Simulation summary

With r2SCAN+SOC, we obtain for hole transport in AuAlTe2 (Ibam) a peak thermoelectric power factor per relaxation time at 300 K of 3.8 ×10¹⁰ W/(m K² s), a peak thermoelectric power factor per relaxation time at 600 K of 11 ×10¹⁰ W/(m K² s) and a peak thermoelectric power factor per relaxation time at 900 K of 20 ×10¹⁰ W/(m K² s).

Calculations on Zn3MnTe4 (P-43m) (at 300 K) with r2SCAN+rVV10 yield a median mean free path of heat-carrying phonons of 260 nm, a median speed of heat-carrying phonons of 1.9 km/s and a median τ_ph (heat carriers) of 140 ps.

Calculations on SrScO(AsO4) (C2/c) (600 K) with r²SCAN yield a frequency ω at which the normalized cumulative κ_L of 100 nm grains reaches 50% of 100 cm⁻¹ and a frequency ω at which the normalized cumulative κ_L of 100 nm grains reaches 90% of 604 cm⁻¹.

Calculations on Cd2BeO3 (Cmc21) with r²SCAN yield a maximum squared thickness-shear coupling factor of 25.4 %, a max. e31,f (clamped film) of 2.21 C m⁻² and a max. energy harvesting FoM of 33.0 GPa.

Calculations on La3CuGeSe7 (P63) (300 K) with r2SCAN+rVV10 yield a lattice thermal conductivity of 1.8 W/mK, a phonon thermal conductivity of the isotopically pure crystal of 1.8 W/mK, a lattice thermal conductivity of a polycrystal with 100 nm grains of 1.2 W/mK, a thermal diffusivity due to phonons of 1.1 mm²/s, a volumetric heat capacity at constant volume of 1.56 MJ/(m³ K) and a heat-capacity-weighted anharmonic phonon linewidth as a percentage of frequency of 2.0.

With r2SCAN+U, we obtain for Ruddlesden-Popper Sr3Fe2O7 a pressure shift rate of the highest-frequency vibrational mode of 8.1 cm-1/GPa, a mode gamma of the highest-energy phonon of 2.03, a lowest Grüneisen parameter among modes from 50 cm-1 upward of 1.0 and a K_0 of 138 GPa.

Calculations on negative charge carriers (e⁻) in Bi6WO12 (R-3) with HSE06+SOC yield an absolute Seebeck coefficient S(T = 600 K) at doping level N = 1e+18 cm⁻³ of -600 μV K⁻¹, an absolute Seebeck coefficient S(T = 600 K) at doping level N = 1e+19 cm⁻³ of -404 μV K⁻¹, an absolute Seebeck coefficient S(T = 600 K) at doping level N = 1e+20 cm⁻³ of -223 μV K⁻¹ and an absolute Seebeck coefficient S(T = 600 K) at doping level N = 1e+21 cm⁻³ of -103 μV K⁻¹.

Calculations on Li2MnSnS4 (Pna21) with r²SCAN yield a F_vib(50 K) of 43 meV/atom, a F_vib(100 K) of 40 meV/atom, a F_vib(200 K) of 25 meV/atom, a F_vib(298 K) of 1 meV/atom, a F_vib(600 K) of -114 meV/atom and a F_vib(1000 K) of -325 meV/atom.

With r2SCAN and HSE06, we obtain for LiSr3RuO6 (R-3c) an electronic dielectric constant of 4.23, an ε_ion of 11.3, an index of refraction of 2.06, a birefringence magnitude of 0.010, a sub-bandgap reflectance of 0.120 and an electronic polarizability of 18.4 Å³ per formula unit.

Calculations on chromium(III) metaphosphate (CrP3O9) (P21/c) (300 K) with r2SCAN+U yield a median mean free path of heat-carrying phonons of 11 nm, a median speed of heat-carrying phonons of 2.7 km/s and a median τ_ph (heat carriers) of 4.0 ps.

With r2SCAN+SOC, we obtain for hole transport in Zn3WN4 (Pmn21) a largest ratio of power factor to scattering time at 300 K with a thermopower of at least 100 μV/K in magnitude of 5.6 ×10¹⁰ W/(m K² s).

Calculations on ScGaAl2S6 (C2/c) (300 K) with r²SCAN yield a 50% thermal conductivity accumulation frequency of 49 cm⁻¹ and a 90% thermal conductivity accumulation frequency of 306 cm⁻¹.